Calculated properties

orthorhombic Cu2LiCsBr4 (I222, No. 23)
functional: PBEsol
shear sound speed (polycrystalline): 1.009 km s⁻¹
elastic Debye temperature θD: 107.3 K